Calculated properties

We ran r2SCAN+D3(BJ) on AgNCO (P21/m) and found that its mean electron mass is 1.59 m_e.

When C₄H₄Cl₂ (No. 2) (at 3 GPa) is calculated with HSE06+D3, the mean electron mass is 0.88 m_e.